PET-OMat-S (machine-learned potential) gives Co substituting for Si (site 4 of 5) in SnSi13 in R3 (1 in 26) a substitutional energy of 1.66 eV. HSE06@PBE predicts that an atomically thin sheet of ordered W₀.₅Mo₀.₅O₂ in Cm (1L nanosheet) has an E_vac − E_CBM of 4.97 eV. PBE predicts that Ca4InBi in P4mm has a lattice parameter along the a axis of 4.897 angstrom and a unit cell dimension c of 8.554 angstrom. LDA predicts that the (100) facet of ordered AgCl₀.₆Br₀.₄ in Immm (5.9 Å thick) has an E_vac − E_CBM of 5.32 eV. PBE predicts that the (110) facet of zinc-blende Si₀.₅Ge₀.₅ (slab thickness 9.9 Å, H-passivated) has a computed E_g of 1.12 eV. When Si0.5Ge0.5 (alloy, amorphous) is measured, the optical gap is 1.45 eV (film, hydrogenated a-Si,Ge:H, about 50 at.% Ge, glow discharge, Tauc plot). SevenNet-l3i5 (machine-learned potential) gives ordered ScIn₀.₅Ga₀.₅Si₂O₇ in C2 a heat of formation of -2.70 eV per atom. PW91 predicts that a neutral S vacancy in Hf2S in P63/mmc (24-atom cell, Hf-rich) (remark: doubtful: it includes the strain energy of another functional's geometry) has a ΔE_f of 0.82 eV. LDA gives scandium aluminate in R3c (remark: doubtful: it includes the strain energy of another functional's geometry) a heat of formation of -3.67 eV per atom.